- Lu1 O6 Sc3 (R3, rhombohedral): MACE-MPA-0 (machine-learned potential) bulk modulus B 164 GPa
- AgInBi (Imm2), -2% uniaxial strain along [010]: PBE+D3(BJ) (remark: doubtful) strain energy 1.173 meV atom⁻¹
- Cu1 In4 (I4/mmm, tetragonal): PBE electronic DOS in a window of about ±0.2 eV centered on the Fermi energy 0.405 states/eV per atom, Hill-averaged shear modulus GH 3.05 GPa, isotropic Young's modulus in the Voigt–Reuss–Hill (VRH) scheme 8.93 GPa, C11 55.68 GPa, C12 29.78 GPa, C13 38.15 GPa
- S2 Se2 Ti1 W1 (P3m1, trigonal): PW91 electronic DOS in a window of about ±0.2 eV centered on the Fermi energy 0.321 states/eV per atom